Simulation summary

| crystal | space group | case | functional | result |
|---|---|---|---|---|
| Bi2Pd | I4/mmm | +2.4% biaxial strain in the (001) plane, other dimensions held | PBE+D3(BJ) | ⟨dNN⟩ 2.997 Å; shortest bond length from Pd to its first coordination sphere 2.997 Å; longest Pd bond length in the first coordination shell 2.997 Å |
| NiFe | P-6m2 | +4.5% shear strain between [1-100] and [0001] | PBEsol | ⟨dNN⟩ 2.440 Å; shortest bond length from Fe to its first coordination sphere 2.440 Å; longest Fe bond length in the first coordination shell 2.547 Å |